| Formula | Space group | Theory | N(E) within ~0.2 eV of E<sub>F</sub> [states/eV per atom] |
|---|---|---|---|
| WNi3 | P63/mmc | PBEsol | 0.965 |